Computed values

Calculations on In3GaAl2N6 in P1 with HSE yield a theoretical largest energy gap near the Fermi level of 2.077 eV and a theoretical electronic gap between occupied and empty levels of 2.077 eV.

Calculations on a V_Sc[0] center (site 4 of 4) in monoclinic Sc7InN8 in C2/m, no. 12 (calculated in a cell of 32 atoms) with HSE03 (remark: doubtful: the moment doesn't fit the electron count, so bands are partly filled on this k-mesh) yield a theoretical largest energy gap near the Fermi level of 1.267 eV, a theoretical electronic gap between occupied and empty levels of 0.000 eV, a net magnetic moment of the simulation cell (spin only) of 1.75 μ_B and a maximum local spin moment of 0.358 μ_B.